Formula & Symmetry & System & Method & Remark & Result \\
\hline
wet-etch step in which NH₃ in water breaks the Si-O bond of the SiO₂ cluster model SiF₃-OSiH₃ & - & 3 additional explicit water molecules, 1 M etchant, associative mechanism & LC-ωPBE-D3(BJ)/SMD//B3LYP-D4 & this method missed its lab check; the change with temperature is unreliable & lg(k/s⁻¹) per bond from Eyring theory at 80 °C and c(etchant) = 1 mol/L 1.2 \\
clean (0001) surface of ruthenium & - & reaction Ru(tmm)(CO)3 → C7H5O3Ru* + H* (by C-H scission; Ru(tmm)(CO)3 = tricarbonyl(trimethylenemethane)ruthenium) at a full inhibitor layer of methanethiol (bound by MeSH → CH3S* + ½ H2; 6.3 per nm²), less one molecule per cell,, cell footprint 1.57 nm², gas pressure set to 10 Pa & transition-state theory on rev-vdW-DF2//r2SCAN+rVV10 & not checked against measurements; an unconfirmed saddle; assumes that the H is carried off; other bonds change too; the inhibitors move aside, over an unknown barrier; with estimated vibrations & log10 of the net turnover frequency in s⁻¹ at 150 °C, neglecting competing reactions -5.0; log10 of the net turnover frequency in s⁻¹ at 250 °C, neglecting competing reactions -4.3; log10 of the net turnover frequency in s⁻¹ at 350 °C, neglecting competing reactions -3.8 \\
SiH₂* → SiH* + H* on Ir(211) & - & - & optB88-vdW//rev-vdW-DF2 & the same calculation in rev-vdW-DF2 missed its lab check; the saddle is mainly another motion than the bond's breaking & reaction barrier measured from the adsorbed reactant 0.11 eV \\
amorphous SiO2 with one OH group to six Si (modelled as Si36O75H6) & - & reaction Si-OH + NH3 → Si-NH2 + H2O of one molecule with one Si-OH bond, at one 1.61 Å bond picked as typical, with the attacked Si bonded to 4 O, and the leaving O to 1 H and 1 Si at an angle of 125° to the bond, in the product & r2SCAN+rVV10 & the glass is a bond-switching model & distance between the attacked Si and the N of the molecule 1.69 Å \\
β-trisilicon tetranitride & - & substitutional Pb impurity at the Si site (PbSi), charge 0, atom: N with 2 Si at 1.69 Å and 1 Pb at 2.04 Å, 2.0 Å from the defect & HSE06 ΔSCF on r2SCAN geometries & such values missed their lab check & N 1s binding energy shift with respect to the corresponding site in the pristine bulk -0.43 eV; N 1s binding energy minus its site-averaged value in the defect-free lattice -0.33 eV \\
surface reaction CH₃CO* → CH₂CO* + H* on the Si-terminated IrSi(011) surface (axes b < a < c) & - & - & rev-vdW-DF2 & not checked against measurements & reaction energy with each species adsorbed separately 0.30 eV \\
gas-phase dissociative ionization e⁻ + Mg(NMe2)2 → Mg(NMe2) + NMe2⁺ + 2 e⁻ & - & - & ωB97M-V//ωB97X-D3(BJ) & not checked against measurements; a ground state's spin is unsure; the ion is taken intact, though it has a lower isomer & thermochemical threshold Eth(0 K) 11.73 eV \\
the gas-phase dissociative electron attachment e⁻ + Zr(GeH3)Cl3 → Zr(GeH3)Cl2 + Cl⁻ & - & - & PBE0-D3(BJ)//ωB97X-D3(BJ) & not checked against measurements & thermochemical threshold Eth(0 K) 1.55 eV \\
isolated neutral F–Ru diatomic system & - & lowest electronic state found, unrestricted calculation & scalar-relativistic r2SCAN & - & spin-squared expectation value ⟨S²⟩ at 1.1 Å 0.76; spin-squared expectation value ⟨S²⟩ at 1.2 Å 3.75; spin-squared expectation value ⟨S²⟩ at 1.3 Å 3.75; spin-squared expectation value ⟨S²⟩ at 1.4 Å 3.75; spin-squared expectation value ⟨S²⟩ at 1.5 Å 3.75; spin-squared expectation value ⟨S²⟩ at 1.6 Å 3.76 \\
reaction TiF₂(NH₂)(g) + e⁻ → TiF₂⁺(g) + NH₂⁻(g) + e⁻ & - & - & CCSD(T)//ωB97X-D3(BJ) & not checked against measurements & thermochemical threshold Eth(0 K) 11.41 eV \\
atomic Cl adsorbed on hydroxylated monoclinic ZrO2(001), with 7.5 bridging OH per nm² & - & coverage 0.93 per nm² & r2SCAN+rVV10 & not checked against measurements & adsorption energy E_ads (negative = exothermic) -1.34 eV; adsorption energy referenced to half a gas-phase Cl₂ molecule -0.03 eV \\
clean RuAl(110) & - & Ge atom (in ClGe; bonded to Cl, and to 2 Ru of the surface) of reacted GeCl4 (split into ClGe (on Ru) and 3 × Cl (on Al and Ru)), adsorption density 1.00 nm⁻² & r2SCAN on r2SCAN+rVV10 geometries & other products may be lower & ground-state Bader charge of Ge 0.51 e; Bader charge of Ge with the core hole (hole charge included) 0.26 e; Bader electrons gained by the adsorbate upon core-hole creation (overestimates the charge transfer) 1.20 \\
free-standing HfO₂ slab (parent phase: polar orthorhombic Pca21, orientation: (111), cation layers: 2) & - & polarization along c, H₂O adsorbed on both sides, 4 per side per 45 Å² surface cell & r2SCAN+rVV10 & the same calculation in HSE06 missed its lab check; some molecules are loosely bound and turn easily; sensitive to the arrangement of H; the k-mesh can miss a band edge & ionization energy from the bulk VBM at the positive polar surface 5.66 eV; ionisation potential from the bulk valence band maximum at the negatively polarised face 6.05 eV \\
an isolated pair of neutral Ne and Cs atoms & - & lowest electronic state found, head-on collision, by centre-of-mass energy & scalar-relativistic PBE0 & not checked against measurements & turning-point distance for a collision energy of 1000 eV 0.510 Å \\
gallium monoarsenide & - & vacancy on the Ga sublattice next to an As-on-Ga antisite (VGa–AsGa), global-minimum configuration found for each charge state & DD-r2SCAN & - & relaxation volume in charge state -1 with the Fermi level at the valence band maximum -13.2 Å3; ΔV_rel (q = -1, EF = EC) -31.5 Å3; lowest (most negative or least positive) strain derivative of the formation energy among defect orientations, (001) biaxial tension, charge state -1, Fermi level at the valence band maximum 70 meV/%; maximum dE_f/dε over defect orientations for biaxial tensile strain in the (001) plane, q = -1, EF at the VBM 71 meV/%; dE_f/dε for uniaxial stress ∥ [110] (ε > 0 in tension, q = -1, EF = E_VBM, min. over orientations) 28 meV/%; max. dE_f/dε over orientations (uniaxial stress ∥ [110], tensile ε > 0, q = -1, EF = E_VBM) 42 meV/% \\
H/Si(001)-(2×1) surface & - & reaction Si2Cl6(g) + H* → SiCl3* + SiHCl3(g) (exchange with a surface group; the two bonds swap partners) at a surface Ge atom next to Si, in-plane supercell area of 2.36 nm² & HSE06-D3(BJ)//r2SCAN+rVV10 & not checked against measurements & binding energy of the reactant to the surface (negative if bound) -0.68 eV; E(separated products) − E(separated reactants) -0.79 eV; reaction energy ΔEr before product desorption, referenced to the separated reactants -1.22 eV; gaseous product desorption energy 0.43 eV \\
Al & Fm-3m & open step along [11-2] on the (111) surface, unreconstructed, one layer high, from the vicinal (465) surface with terraces 14.2 Å wide & DFT (PBEsol) & such dipoles came out smaller than the few measured ones & step-edge dipole p_step per unit cell along the step (positive if the work function drops) -0.102 D \\
4H-carborundum & P6₃mc, no. 186 & O in an interstitial position next to a substitutional N impurity at the C site (Oᵢ–N(C)), 4H polytype, charge 0, spin 1/2, on the quasi-cubic site of C, about Cs symmetry, nucleus: Si with 1 O at 1.62 Å, 2 C at 1.85 Å and 1 N at 1.95 Å, with the most spin & PBEsol on HSE06 geometries & this charge is never the stable one & net spin within the atom's Voronoi cell 0.235 electrons \\
breaking of the Si-N bond by F⁻(aq) in silicon nitride modeled as the cluster Si(NH₂)(OH)₂-NHSiH₃ & - & 1 M etchant, 3 more waters treated explicitly, associative channel, distinct from the lowest-lying path found & r2SCAN-D4/SMD//B3LYP-D4 & this method missed its lab check; ωB97M-V's Si-N barriers are far below those from measured etch rates & overall free-energy barrier ΔG‡ (25 °C, largest climb from the reactants or any earlier minimum) 60.3 kJ/mol \\
SiH3(NMe2) adsorbed on α-cristobalite SiO2(101) with 4.9 F per nm² & - & coverage 0.61 per nm², intact & HSE06-D3//r2SCAN+rVV10 & not checked against measurements & adsorption energy E_ads (negative = exothermic) -0.44 eV \\
amorphous In-Ga oxide (In:Ga = 3:1) & - & O atom (bonded to 1 In and 2 Ga at 1.83 to 2.27 Å), defect-free, quenched sample 3 & DFT (r2SCAN) & such values missed their lab check; a learned potential made the glass & ¹⁷O quadrupolar coupling constant C_Q 3.96 MHz; quadrupolar asymmetry 0.71 \\
ferroelectric lithium metatantalate & R3c, no. 161 & substitutional In impurity at the Ta site (InTa) & DFT (r2SCAN) & - & closest indium–oxygen distance, charge state +2 2.02 Å; In off-site displacement, q = +2 0.16 Å; closest indium–oxygen distance, charge state -1 2.08 Å; In off-site displacement, q = -1 0.07 Å; closest indium–oxygen distance, charge state -2 2.07 Å; In off-site displacement, q = -2 0.01 Å \\
oxygen vacancy defect in an amorphous HfO₂ capacitor with top and bottom Pt(111) electrodes & - & interface #2, 7.9 Å from the electrode's outermost atomic layer, in amorphous HfO₂, CN = 3 (Hf), 9.9×10¹³/cm² & DFT (r2SCAN) & one site in one model & defect charge state with EF aligned to the electrode Fermi level 2 e; number of electrons the electrode gains from the defect, from Bader analysis 0.87; shortest cross-vacancy Hf-Hf distance 3.42 Å \\
surface reaction SiH₃Cl_ads → SiH₂Cl_ads + H_ads on NiSi(111), Ni/Si termination & - & - & harmonic transition-state theory on RPBE//rev-vdW-DF2 & the saddle is mainly another motion than the bond's breaking & log10 of the reverse rate constant in s⁻¹ at 300 °C, per site at unit coverages -0.3; log₁₀ of the surface reaction probability per collision from the gas phase at 300 °C -7.5 \\
ruthenium solute at the Σ11[11̄0](332) symmetrical tilt grain boundary in face-centered cubic copper & - & solute coverage of one atom per 1.20 nm² & DFT (PBEsol) & only its sign in r2SCAN was checked against measurements & Rice-Wang strengthening energy per solute atom (positive = strengthening, negative = embrittling), solute left at its as-cleaved site 0.49 eV \\
dissociative electron attachment to gas-phase VH₂ yielding H⁻ and VH & - & - & CCSD(T)//ωB97X-D3(BJ) & not checked against measurements & thermochemical threshold Eth(0 K) 1.82 eV \\
gaseous TaO⁺ & - & triplet, cation of: tantalum monoxide & ωB97X-D3(BJ) & - & Ta partial atomic charge (Hirshfeld) 1.23 e; O partial atomic charge (Hirshfeld) -0.23 e; Hirshfeld spin density on Ta 2.03; Hirshfeld spin density on O -0.03 \\
splitting of chemisorbed CH₃OH into adsorbed CH₂OH and a hydrogen adatom on Al-terminated Al₃Ta(110) & - & - & harmonic transition-state theory on optB88-vdW//rev-vdW-DF2 & the same calculation in rev-vdW-DF2 missed its lab check on barriers; a lower minimum than the products' lies just after the saddle & log10 of the reverse rate constant in s⁻¹ at 300 °C, per site at unit coverages 1.2 \\
bare W(110) & - & reaction [S]* + Ta(NtBu)(NMe2)3 → NMe2* + [S]Ta(NtBu)(NMe2)2* (Ta(NtBu)(NMe2)3 = (tert-butylimido)tris(dimethylamido)tantalum) at a full inhibitor layer of butanethiol (bound by BuSH → C4H9* + S* + ½ H2; 2.7 per nm²), 1.48 nm² cell & optB88-vdW//r2SCAN+rVV10 & not checked against measurements; from a constrained structure, not a true saddle & apparent activation energy relative to the separated reactants 0.80 eV; Ea from the adsorbed state 1.96 eV \\
aluminium nitride & - & S in an interstitial position (Sᵢ), in the lowest-energy configuration along its migration path & hybrid DFT (HSE06) & not checked against measurements & Ω_rel at q = 0 18.7 Å3 \\
CH₃NHCH₂CH₂N(CH₃)CH₃ on Si-terminated CoSi₂(111) & - & - & r2SCAN+rVV10//rev-vdW-DF2 & the same calculation in rev-vdW-DF2 missed its lab check on binding energies & ΔG_ads (harmonic approximation, 200 °C, 10 Pa) -0.44 eV; ΔG_ads (harmonic approximation, 300 °C, 10 Pa) -0.13 eV; ΔG_ads (harmonic approximation, 400 °C, 10 Pa) 0.19 eV \\
the gas-phase dissociative ionization e⁻ + MoCpH → MoCp⁺ + H + 2 e⁻ & - & - & CCSD(T)//ωB97X-D3(BJ) & not checked against measurements; some of this molecule's thresholds have a large triples correction; a ground state's spin is unsure & thermochemical threshold Eth(0 K) 8.97 eV \\